DFT results

At the DFT-r2SCAN level, La$_6$Cu$_3$Ni [Amm2, orthorhombic] (uniaxial [010] strain of -0.5%) shows a frequency of the lowest Γ-point optical mode (negative values denote imaginary frequencies) of -34.86 cm-1.
At the r2SCAN+D3(BJ) level, Au2Al3 [P-3m1] (on the lattice of Pt2Al3) shows a density of electronic states g(E) within roughly 0.2 eV on either side of the Fermi level of 0.214 states/eV per atom, a ħω_p (directional average) of 6.377 eV, an unscreened plasma energy in the basal plane of 6.744 eV, an intraband plasma energy for polarisation parallel to the c axis of 5.571 eV, a direction-averaged ρλ of 13.51 10⁻¹⁶ Ω m² and a bulk resistivity × MFP, basal plane of 12.16 10⁻¹⁶ Ω m².
At the SevenNet-l3i5 (machine-learned potential) level, Sr$_2$TiGaN [P4/mmm, tetragonal] (remark: without LO-TO splitting) shows a highest Γ-point phonon frequency of 208 cm-1.
According to DFT-PBEsol, delafossite CuAlO2 [R-3m] has a C44 of 38.33 GPa, a Voigt-Reuss-Hill Poisson ratio ν$_{VRH}$ of 0.303, a polycrystalline longitudinal elastic wave velocity v$_l$ of 7.553 km s⁻¹, a transverse elastic wave velocity in the polycrystal of 4.012 km s⁻¹ and an elastic Debye temperature θ$_D$ of 621.0 K.
At the r2SCAN+SOC level, Pd$_5$Sn [R32, rhombohedral] shows a calculated band gap of 0.00 eV.
At the HSEsol level, SrAlF$_6$ [Fm-3m, cubic] (with the lattice vectors of CaAlF$_6$) shows a density of electronic states g(E) within roughly 0.2 eV on either side of the Fermi level of 1.267 states/eV per atom.
At the DFT-PBEsol level, InBSb$_2$ [P-4m2, tetragonal] (uniaxial [100] strain of -1%) shows a density of electronic states g(E) within roughly 0.2 eV on either side of the Fermi level of 0.150 states/eV per atom, an energy difference ΔE with respect to the unstrained lattice of 0.356 meV/atom and a uniaxial tensile stress (negative in compression) of -0.463 GPa.
According to optB88-vdW, TaNbMoRh [P4mm, tetragonal] has an E$_{form}$ of -0.30 eV atom⁻¹.
According to DFT (LDA), Ga$_6$Si$_5$ [R-3c, rhombohedral] (with the lattice vectors of Al$_6$Si$_5$) (remark: doubtful: the gap is so narrow that the bands may be crossed or inverted) has a calculated band gap of 0.08 eV.
At the DFT-PBEsol level, RuIrCuAl$_3$ [P2/m, monoclinic] shows a lattice constant a of 5.054 Å, a b of 4.074 Å, a c lattice constant of 5.096 Å, a D$_{calc}$ of 7.534 g/cm3, an average distance from each atom to its closest neighbor of 2.503 Å and a β angle of the conventional unit cell of 113.1 deg.
In experiments on SrGa2O4 (phase not stated), the optical gap is 4.7 eV (optical absorption). According to GAM, strontium gallate [P2$_1$, monoclinic] has a calculated band gap of 2.92 eV.
At the PET-OMAD-S (machine-learned potential) level, CdZn$_2$S$_3$ [P3m1, trigonal] (+0.8% equibiaxial strain in (11-20)) shows an average volume per atom of 21.2 Å^3/atom.
At the DFT-r2SCAN level, Nb$_2$W$_3$Mo$_4$ [P-3m1, trigonal] (-1% equibiaxial strain in (0001)) shows an average volume per atom of 16.0 Å^3/atom.
At the DFT-HSE06 level, CaLaAsTe [R3m, rhombohedral] shows a calculated minimum direct energy gap of 1.974 eV.
At the DFT-r2SCAN level, rhombohedral Cd₅SSeTe₃ [R3m] (on the lattice of Hg5SSeTe3) shows an average distance from each atom to its closest neighbor of 2.708 Å and an average distance from the Cd site to its 4 nearest neighbors of 2.763 Å.
According to DFT-PBEsol, hafnium germanate [Pmn2$_1$, orthorhombic] (with the lattice vectors of HfZrO$_4$) (remark: without LO-TO splitting) has a highest Γ-point phonon frequency of 827 cm-1.